Computed values

crystal  space group  case  method  theoretical E_gap [eV]
In6CrO12  R-3, #148  -  DFT (PBEsol)  1.0
Sc2SeTe2  -  isolated sheet  hybrid DFT (HSE06)  1.3